Computed values

[r²SCAN] vacancy-ordered double perovskite K2TiCl6 (Fm-3m), neutral Cu interstitial, 36-atom cell, from the pure elements: formation energy E_f = 1.04 eV
[HSE] MgIn2GeO6 (R3), S substituting for O (site 2 of 2), 1 in every 24 substituted: computed widest gap in the density of states around EF = 3.120 eV, computed HOMO-LUMO energy gap ΔEHL = 3.120 eV
[r²SCAN] Sc6Sn2O, (0001) film, about 10 Å thick (on the ordered crystal's own axes), with Y for the outermost Sc: computed band gap Eg = 0.00 eV
[GGA-PBEsol] Zr3TiTa4Ge4 (Amm2): volume = 17.9 Å³/atom
[r²SCAN] Mg4RhGa (I4/mcm), Cd substituting for Ga, 1 in 4 (remark: doubtful): energy of substitution = 0.43 eV
[SCAN+rVV10] YAsS(010) (Pnma), 9.4 Å thick layer (remark: doubtful: it includes the strain energy of another functional's geometry): surface energy γ = 1.48 J/m²
[GGA-PBEsol] In4PAsSb2 (Amm2): volume = 30.6 Å³/atom
[r²SCAN+D3(BJ)] Al2O3(10-10) (P6_3/mmc), 10.5 Å thick layer: IP = 6.33 eV
[r²SCAN] Ba5Sr4 (I4/mmm), neutral Sr on the Ba site (next to 4 Ba and 4 Sr), 27 atoms/cell: average outward displacement of the defect's nearest neighbors = -0.014 angstrom, largest host-atom relaxation distance = 0.032 angstrom
[r²SCAN] Sr3Ni4Sb4 (I-42m), neutral Ni on the Sb site, vs. pure elements, 33 atoms/cell: formation energy E_f = 2.26 eV
[PET-MAD-S 1.6 (machine-learned potential)] Hf4Ti4Al15Ga (P1), middle pair: E(pair) − E(isolated defects) = 0.003 eV
[AM05] Y3GeTe2(010) (C2/m), 19.0 Å thick layer (remark: doubtful: it includes the strain energy of another functional's geometry): surface energy γ = 1.37 J/m²
[HSE] Ba2LaZrO6 (C2/m), neutral La on the Ba site, 30 atoms/cell: electronic density of states near the Fermi level (within about 0.4 eV) = 0.690 states/eV per atom
[CAM-B3LYP] Mg2Cd4Se3Te3 (Cm), Sb substituting for Mg (next to 3 Se and 1 Te), 1 in every 6 substituted: computed HOMO-LUMO energy gap ΔEHL = 3.284 eV, total spin magnetic moment of the cell = 1 Bohr magnetons, largest on-site spin moment = 0.428 Bohr magnetons
[mTASK] Y4GaAsS2 (P2/m), neutral As monovacancy, 32 atoms/cell: electronic density of states near the Fermi level (within about 0.4 eV) = 0.235 states/eV per atom
[r²SCAN+D3(BJ)-ATM] BeCdZn2S4 (Cm), neutral S monovacancy (site 6 of 8), vs. pure elements, 32 atoms/cell (remark: doubtful: it includes the strain energy of another functional's geometry): formation energy E_f = 3.63 eV